Calculated properties

Crystal	Case	Theory	Remark	Result
amorphous Al2O3 with 7.2 OH per nm² after the reaction O-H* + Ru(C6H6)(chd) → O-Ru(C6H6)(chd·H)*	reaction Ru(C6H6)(chd·H)* + H2 → Ru(chd·H)(H2)* + C6H6 (with the co-reactant's H-H bond parted), A = 1.11 nm², P = 10 Pa	transition-state theory on HSE06-D3(BJ)//r²SCAN+rVV10	not checked against measurements; a higher saddle may lie on the way; a lower path may exist; one patch of a glass that a learned potential made; the slab has a lower form; with estimated vibrations	log10 of the net rate per site in s⁻¹ at 150 °C, ignoring competing reactions -7.2; log10 of the net rate per site in s⁻¹ at 250 °C, ignoring competing reactions -5.1; log10 of the net rate per site in s⁻¹ at 350 °C, ignoring competing reactions -3.6; log10 of the net rate per site in s⁻¹ at 450 °C, ignoring competing reactions -2.6
bare Co(0001) surface	reaction [C2H5O]* + HfCl4 → Cl* + [C2H5O]HfCl3 at a full inhibitor layer of ethanol (bound by EtOH → C2H5O* + ½ H2; 5.4 per nm²), less one molecule per cell,, A = 1.47 nm², P = 10 Pa	transition-state theory on optB88-vdW//r²SCAN+rVV10	not checked against measurements; from a constrained structure, not a true saddle; other bonds change too; the reference layer relaxed to a lower form; the top may be a constrained point on the way into the layer; with estimated vibrations	log10 of the net rate per site in s⁻¹ at 150 °C, ignoring competing reactions -0.2; log10 of the net rate per site in s⁻¹ at 250 °C, ignoring competing reactions -0.2; log10 of the net rate per site in s⁻¹ at 350 °C, ignoring competing reactions -0.2
amorphous SiO2 surface bearing 4.1 OH groups per nm²	reaction [C7H5O2]* + MoCl5 → Cl* + [C7H5O2]MoCl4 at a full inhibitor layer of benzoic acid (bound by PhCOOH + OH* → C7H5O2* + H2O; 3.4 per nm²), less one molecule per cell,, A = 1.45 nm², P = 10 Pa	transition-state theory on HSE06-D3(BJ)//r²SCAN+rVV10	not checked against measurements; one patch of a glass that a learned potential made; the slab has a lower form; with estimated vibrations	log10 of the net rate per site in s⁻¹ at 250 °C, ignoring competing reactions -10.3; log10 of the net rate per site in s⁻¹ at 400 °C, ignoring competing reactions -8.3; log10 of the net rate per site in s⁻¹ at 550 °C, ignoring competing reactions -7.0
Si(100)-(2×1) surface with one NH2 and one H per dimer and all NH2 groups aligned on one side of the row	reaction Si-H* + Ru(tmm)(CO)3 → Si-Ru(CO)3(tmm·H)* (Ru(tmm)(CO)3 = tricarbonyl(trimethylenemethane)ruthenium) at a full inhibitor layer of butanethiol (bound by BuSH + NH2* → C4H9S* + NH3; 3.4 per nm²), less one molecule per cell,, A = 1.18 nm², P = 10 Pa	transition-state theory on optB88-vdW//r²SCAN+rVV10	not checked against measurements; its electronic state is in doubt; the product can fall back, so it assumes a further step that takes 1 s; with estimated vibrations	log10 of the net rate per site in s⁻¹ at 150 °C, ignoring competing reactions -11.9; log10 of the net rate per site in s⁻¹ at 250 °C, ignoring competing reactions -11.7; log10 of the net rate per site in s⁻¹ at 350 °C, ignoring competing reactions -12.1
bare Ru(0001) surface	reaction Hf(NMe2)4 → C8H23HfN4* + H* (by C-H scission; Hf(NMe2)4 = tetrakis(dimethylamido)hafnium) at a full inhibitor layer of 1,3-diisopropylimidazol-2-ylidene (bound by IiPr → C9H15N2* + ½ H2; 1.9 per nm²), less one molecule per cell,, A = 1.57 nm², P = 10 Pa	transition-state theory on rev-vdW-DF2//r²SCAN+rVV10	not checked against measurements; assumes that the H is carried off; from a constrained structure, not a true saddle; the top may be a constrained point on the way into the layer; with estimated vibrations	log10 of the net rate per site in s⁻¹ at 150 °C, ignoring competing reactions 1.1; log10 of the net rate per site in s⁻¹ at 250 °C, ignoring competing reactions -0.3; log10 of the net rate per site in s⁻¹ at 350 °C, ignoring competing reactions -1.2
bare Cu(111) surface	reaction Hf(MeCp)2Me2 → C14H19Hf* + H* (by C-H scission; Hf(MeCp)2Me2 = dimethylbis(methylcyclopentadienyl)hafnium) at a full inhibitor layer of butanethiol (bound by BuSH → C4H9S* + ½ H2; 6.1 per nm²), less one molecule per cell,, A = 1.48 nm², P = 10 Pa	transition-state theory on rev-vdW-DF2//r²SCAN+rVV10	not checked against measurements; a product has no bond to the surface, and might desorb; an unconfirmed saddle; assumes that the H is carried off; with estimated vibrations	log10 of the net rate per site in s⁻¹ at 150 °C, ignoring competing reactions -30.7; log10 of the net rate per site in s⁻¹ at 250 °C, ignoring competing reactions -24.9; log10 of the net rate per site in s⁻¹ at 350 °C, ignoring competing reactions -21.0
amorphous HfO2 surface bearing 6.7 OH groups per nm²	reaction O-H* + Hf(OiPr)4 → O-Hf(OiPr)3* + iPrOH (Hf(OiPr)4 = tetraisopropoxohafnium) at a full inhibitor layer of bis(dimethylamino)dimethylsilane (bound by SiMe2(NMe2)2 + H* → SiC4H12N* + C2H7N; 1.7 per nm²), less one molecule per cell,, A = 1.19 nm², P = 10 Pa	transition-state theory on r²SCAN+rVV10	not checked against measurements; crowded by its periodic images; one patch of a glass that a learned potential made; with estimated vibrations	log10 of the net rate per site in s⁻¹ at 150 °C, ignoring competing reactions 4.1; log10 of the net rate per site in s⁻¹ at 250 °C, ignoring competing reactions 4.1; log10 of the net rate per site in s⁻¹ at 350 °C, ignoring competing reactions 4.0
clean TiN(100)	reaction Mo(CO)6 → Mo(CO)5* + CO* at a full inhibitor layer of butanoic acid (bound by nPrCOOH → C4H7O2* + ½ H2; 5.6 per nm²), A = 1.78 nm², P = 10 Pa	transition-state theory on r²SCAN+rVV10	not checked against measurements; from a constrained structure, not a true saddle; its electronic state is in doubt; the final products' energy is unknown; with estimated vibrations	log10 of the net rate per site in s⁻¹ at 150 °C, ignoring competing reactions -51.2; log10 of the net rate per site in s⁻¹ at 250 °C, ignoring competing reactions -41.8; log10 of the net rate per site in s⁻¹ at 350 °C, ignoring competing reactions -35.3
a-MoO3 with 4.1 OH/nm² (Mo native oxide model)	reaction O-H* + Ru(tmm)(CO)3 → O-Ru(CO)3(tmm·H)* (Ru(tmm)(CO)3 = tricarbonyl(trimethylenemethane)ruthenium) at a full inhibitor layer of butylphosphonic acid (bound by BuPO3H2 + OH* → PC4H10O3* + H2O; 3.4 per nm²), less one molecule per cell,, A = 1.46 nm², P = 10 Pa	transition-state theory on optB88-vdW//r²SCAN+rVV10	not checked against measurements; a structure isn't fully relaxed; from a constrained structure, not a true saddle; one patch of a glass that a learned potential made; the product can fall back, so it assumes a further step that takes 1 s; the reference layer relaxed to a lower form; with estimated vibrations	log10 of the net rate per site in s⁻¹ at 150 °C, ignoring competing reactions -22.2; log10 of the net rate per site in s⁻¹ at 250 °C, ignoring competing reactions -20.5; log10 of the net rate per site in s⁻¹ at 350 °C, ignoring competing reactions -19.3
bare Mo(110)	reaction [C5H14NSi]* + Si(OH)(OtBu)3 → OH* + [C5H14NSi]Si(OtBu)3* (Si(OH)(OtBu)3 = tris(tert-butoxy)(hydroxy)silane) at a full inhibitor layer of (dimethylamino)trimethylsilane (bound by SiMe3(NMe2) → SiC5H14N* + ½ H2; 2.0 per nm²), 1.54 nm² cell, gas at 10 Pa	transition-state theory on rev-vdW-DF2//r²SCAN+rVV10	not checked against measurements; from a constrained structure, not a true saddle; the final products' energy is unknown; with estimated vibrations	log10 of the net rate per site in s⁻¹ at 150 °C, ignoring competing reactions -41.5; log10 of the net rate per site in s⁻¹ at 250 °C, ignoring competing reactions -34.2; log10 of the net rate per site in s⁻¹ at 350 °C, ignoring competing reactions -29.3
hydroxylated (0001) face of hexagonal wurtzite ZnO with OH in bridging positions at 5.6 groups per nm²	reaction O-H* + Ru(EtCp)2 → O-Ru(EtCp)* + EtCpH (Ru(EtCp)2 = bis(ethylcyclopentadienyl)ruthenium) at a full inhibitor layer of (dimethylamino)trimethylsilane (bound by SiMe3(NMe2) + H* → SiC3H9* + C2H7N; 2.8 per nm²), A = 1.44 nm², P = 10 Pa	transition-state theory on optB88-vdW//r²SCAN+rVV10	not checked against measurements; from a constrained structure, not a true saddle; the final products' energy is unknown; the polar slab has an unscreened field; with estimated vibrations	log10 of the net rate per site in s⁻¹ at 150 °C, ignoring competing reactions -50.4; log10 of the net rate per site in s⁻¹ at 250 °C, ignoring competing reactions -41.1; log10 of the net rate per site in s⁻¹ at 350 °C, ignoring competing reactions -34.7
bare Pt(111) surface	reaction C4H10O3P* + H2O → BuPO3H2 + OH* at a full inhibitor layer of butylphosphonic acid (bound by BuPO3H2 → PC4H10O3* + ½ H2; 4.8 per nm²), A = 1.67 nm², P = 10 Pa	transition-state theory on rev-vdW-DF2//r²SCAN+rVV10	r2SCAN+rVV10 missed its lab check on layers' densities and losses; a higher saddle may lie on the way; other bonds change too	log10 of the net rate per site in s⁻¹ at 150 °C, ignoring competing reactions -17.4; log10 of the net rate per site in s⁻¹ at 250 °C, ignoring competing reactions -12.1; log10 of the net rate per site in s⁻¹ at 350 °C, ignoring competing reactions -8.9; log10 of the net rate per site in s⁻¹ at 450 °C, ignoring competing reactions -7.3
bare W(110) surface	reaction C8H17S* + H2O → OctSH + OH* at a full inhibitor layer of 1-octanethiol (bound by OctSH → C8H17S* + ½ H2; 6.1 per nm²), A = 1.48 nm², P = 10 Pa	transition-state theory on optB88-vdW//r²SCAN+rVV10	r2SCAN+rVV10 missed its lab check on layers' densities and losses; a higher saddle may lie on the way; other bonds change too	log10 of the net rate per site in s⁻¹ at 150 °C, ignoring competing reactions -22.1; log10 of the net rate per site in s⁻¹ at 250 °C, ignoring competing reactions -16.2; log10 of the net rate per site in s⁻¹ at 350 °C, ignoring competing reactions -12.3; log10 of the net rate per site in s⁻¹ at 450 °C, ignoring competing reactions -9.4
Si0.5Ge0.5(100) surface with each dimer's Si bearing OH and its Ge bearing H, on alternate sides of the dimer row	reaction Ru(tmm)(CO)3 → Ru(tmm)(CO)2* + CO (Ru(tmm)(CO)3 = tricarbonyl(trimethylenemethane)ruthenium) at a full inhibitor layer of (dimethylamino)trimethylsilane (bound by SiMe3(NMe2) + H* → SiC3H9* + C2H7N; 3.3 per nm²), less one molecule per cell,, A = 1.22 nm², P = 10 Pa	transition-state theory on rev-vdW-DF2//r²SCAN+rVV10	not checked against measurements; a spectator ligand has slipped on or left its metal; from a constrained structure, not a true saddle; one random arrangement of the alloy; the constraint may raise the top; the true top may be higher; with estimated vibrations	log10 of the net rate per site in s⁻¹ at 150 °C, ignoring competing reactions -21.5; log10 of the net rate per site in s⁻¹ at 250 °C, ignoring competing reactions -17.7; log10 of the net rate per site in s⁻¹ at 350 °C, ignoring competing reactions -15.1
La2O3(0001) (hexagonal, hydroxylated, 10.0 OH/nm²)	reaction Hf(NMe2)4 → Hf(NMe2)3* + NMe2* (Hf(NMe2)4 = tetrakis(dimethylamido)hafnium), A = 1.20 nm², P = 10 Pa	transition-state theory on r²SCAN+rVV10	this method missed its lab check on sticking probabilities; a lower path may exist; includes a rearrangement of the surface; the product can fall back, so it assumes a further step that takes 1 s; the slab has a lower form; the surface has many forms, and lower ones may exist; with estimated vibrations	log10 of the net rate per site in s⁻¹ at 150 °C, ignoring competing reactions -5.1; log10 of the net rate per site in s⁻¹ at 250 °C, ignoring competing reactions -6.2; log10 of the net rate per site in s⁻¹ at 350 °C, ignoring competing reactions -8.6; log10 of the net rate per site in s⁻¹ at 450 °C, ignoring competing reactions -10.3
wurtzite CoO(0001) with 5.7 bridging OH per nm² (a model of cobalt's native oxide)	reaction Ru(tmm)(CO)3 → C7H5O3Ru* + H* (by C-H scission, and then H2O leaves to the gas; Ru(tmm)(CO)3 = tricarbonyl(trimethylenemethane)ruthenium) at a full inhibitor layer of butylphosphonic acid (bound by BuPO3H2 → PC4H10O3* + H*; 2.8 per nm²), less one molecule per cell,, 1.40 nm² cell, gas at 10 Pa	transition-state theory on rev-vdW-DF2//r²SCAN+rVV10	not checked against measurements; from a constrained structure, not a true saddle; the highest top is that of the by-product's leaving; the true top may be higher; this method nearly closes the oxide's gap; with estimated vibrations	log10 of the net rate per site in s⁻¹ at 150 °C, ignoring competing reactions -14.5; log10 of the net rate per site in s⁻¹ at 250 °C, ignoring competing reactions -12.0; log10 of the net rate per site in s⁻¹ at 350 °C, ignoring competing reactions -10.2
β-Si3N4(0001) with 6.0 OH and 6.0 NH per nm², carrying the product of O-H* + Mo(NtBu)2(NMe2)2 → O-Mo(NtBu)2(NMe2)* + HNMe2	reaction Mo(NtBu)2(NMe2)* + H2 → MoH(NtBu)(NHtBu)(NMe2)*, A = 1.50 nm², P = 10 Pa	transition-state theory on HSE06-D3(BJ)//r²SCAN+rVV10	not checked against measurements; a lower path may exist; the precursor's own reaction is doubtful; the product can fall back, so it assumes a further step that takes 1 s; the slab has a lower form; with estimated vibrations	log10 of the net rate per site in s⁻¹ at 150 °C, ignoring competing reactions -15.1; log10 of the net rate per site in s⁻¹ at 250 °C, ignoring competing reactions -12.0; log10 of the net rate per site in s⁻¹ at 350 °C, ignoring competing reactions -11.8; log10 of the net rate per site in s⁻¹ at 450 °C, ignoring competing reactions -11.8
bare Rh(111) surface	reaction [C5H14NSi]* + HfCl4 → Cl* + [C5H14NSi]HfCl3* at a full inhibitor layer of (dimethylamino)trimethylsilane (bound by SiMe3(NMe2) → SiC5H14N* + ½ H2; 2.0 per nm²), A = 0.99 nm², P = 10 Pa	transition-state theory on rev-vdW-DF2//r²SCAN+rVV10	not checked against measurements; its electronic state is in doubt; r2SCAN+rVV10's magnetism here may be an artefact; the product can fall back, so it assumes a further step that takes 1 s; with estimated vibrations	log10 of the net rate per site in s⁻¹ at 150 °C, ignoring competing reactions -14.3; log10 of the net rate per site in s⁻¹ at 250 °C, ignoring competing reactions -14.1; log10 of the net rate per site in s⁻¹ at 350 °C, ignoring competing reactions -13.8
bare Pnma-NiSi(010) (b < a, c)	reaction MoCl5 → MoCl4* + Cl* at a full inhibitor layer of butanethiol (bound by BuSH → C4H9S* + H*; 4.4 per nm²), less one molecule per cell,, A = 1.13 nm², P = 10 Pa	transition-state theory on optB88-vdW//r²SCAN+rVV10	not checked against measurements; an unconfirmed saddle; the product can fall back, so it assumes a further step that takes 1 s; the reference layer relaxed to a lower form; the slab has a lower form; with estimated vibrations	log10 of the net rate per site in s⁻¹ at 250 °C, ignoring competing reactions -1.2; log10 of the net rate per site in s⁻¹ at 400 °C, ignoring competing reactions -2.4; log10 of the net rate per site in s⁻¹ at 550 °C, ignoring competing reactions -4.5